Computed values

an MFM capacitor at V = 0 (film: Pca21 Hf0.5Zr0.5O2 (111), both electrodes: Ru (0001)) (6 cation planes thick, ordered alloy, hcp Ru strained to fit the film, abrupt single-domain model, polarization counted from cubic fluorite, with Al in place of all the outermost cations and 1/2 O removed for each outermost cation at its top interface, at the bottom electrode) was studied in PBEsol on r2SCAN+rVV10 geometries (remark: the same calculation in r2SCAN+rVV10 missed its lab check; includes any change in the interface's bonding), where its change in electron barrier height on polarisation reversal (pointing away from the electrode minus towards it) equals -0.16 eV.

Within RPBE on r2SCAN+rVV10 geometries, an MFM capacitor at V = 0 (film: Pca21 Hf0.5Zr0.5O2 (001), both electrodes: W (110)) (8 cation planes thick, ordered alloy, bcc W strained to fit the film, abrupt single-domain model, polarization counted from cubic fluorite, with 1/2 O removed and 1/2 F added for each outermost cation at its top interface, at the top electrode) (remark: the same calculation in r2SCAN+rVV10 missed its lab check; includes any change in the interface's bonding) is found to have a change in electron barrier height on polarisation reversal (pointing away from the electrode minus towards it) of -0.34 eV.

a shorted capacitor of wurtzite Al0.67Sc0.33N (0001) between Pt(111) electrodes (8 cation planes thick, ordered alloy with zigzag chains of the rarer cation, fcc Pt strained to fit the film, abrupt single-domain model, with 1/3 N added for each outermost cation at its top interface, at the top electrode) was studied in TASK on r2SCAN+rVV10 geometries (remark: the same calculation in r2SCAN+rVV10 missed its lab check; includes any change in the interface's bonding), where its change in electron barrier height on polarisation reversal (pointing away from the electrode minus towards it) equals 0.13 eV.

ferroelectric t-PbTiO3(001) (P4mm) between (001)-oriented platinum plates with no voltage across them (17 cation planes thick, ending in PbO, fcc Pt strained to fit the film, single domain, with Ba in place of all the outermost cations at its top interface, at the bottom electrode) was studied in r2SCAN+rVV10 (remark: this method missed its lab check; carriers spilled into the film in r2SCAN+rVV10, so barriers and fields reflect a pinned band edge, not the interface; an interface reacted; includes any change in the interface's bonding), where its change in electron barrier height on polarisation reversal (pointing away from the electrode minus towards it) equals 0.24 eV, its Φ_n(P away from electrode) − Φ_n(P toward electrode), scaled to a thick film equals 0.28 eV and its effective interfacial screening length equals 0.014 angstrom.